First-principles data

We ran r²SCAN on W (bcc) sigma-5 (210)[001] symmetric tilt boundary containing B (one solute atom per 0.90 nm²) (remark: not checked against measurements) and found that its solute segregation energy at the fracture surface, lowest-energy site of both surfaces, relative to an interstitial site in bulk W (negative means attraction to the surface) is -4.00 eV.